GGA-PBEsol gives Ba2ScNbO6 (space group Amm2) (-4.5% biaxial strain in the (010) plane, other dimensions held) a lowest zone-center optical phonon frequency (negative if imaginary) of 96.68 cm^-1.

PET-OMat-S (machine-learned potential) gives BaCa2Cu2Ga2 (space group R-3m) a lowest zone-center optical phonon frequency (negative if imaginary) of 49.16 cm^-1.

MACE-MPA-0 (machine-learned potential) predicts that Cu2FeGeSe4 (space group Pmn21) (remark: not the ground state) has a lowest zone-center optical phonon frequency (negative if imaginary) of 45.47 cm^-1.

PET-OMAD-S+D3(BJ) (machine-learned potential) gives C2H6Cd (space group P21/c) a lowest zone-center optical phonon frequency (negative if imaginary) of 34.99 cm^-1.

MACE-MPA-0 (machine-learned potential) gives AgCu3Ga3 (space group I4mm) a lowest zone-center optical phonon frequency (negative if imaginary) of 58.38 cm^-1.

Stillinger-Weber (force field) predicts that Hg6S2SeTe3 (space group P3m1) has a lowest zone-center optical phonon frequency (negative if imaginary) of 20.53 cm^-1.

CHGNet 0.3.0 (machine-learned potential) gives FeO6Sr2Zn (space group Fm-3m) a lowest zone-center optical phonon frequency (negative if imaginary) of -116.6 cm^-1.

MACE-MPA-0 (machine-learned potential) predicts that TaIr8 (space group I4/mmm) has a lowest zone-center optical phonon frequency (negative if imaginary) of 97.18 cm^-1.

MACE-MPA-0 (machine-learned potential) gives MoCoFe2 (space group P4/mmm) a lowest zone-center optical phonon frequency (negative if imaginary) of 111.6 cm^-1.

PET-OMAD-S (machine-learned potential) predicts that Al3MoRu4 (space group P4/mmm) has a lowest zone-center optical phonon frequency (negative if imaginary) of 147.4 cm^-1.

PET-OMat-S (machine-learned potential) predicts that Co2NiPt2 (space group Imm2) has a lowest zone-center optical phonon frequency (negative if imaginary) of 92.84 cm^-1.

GGA-PBEsol gives AuCd2In2Ru (space group P4/mmm) a lowest zone-center optical phonon frequency (negative if imaginary) of 17.27 cm^-1.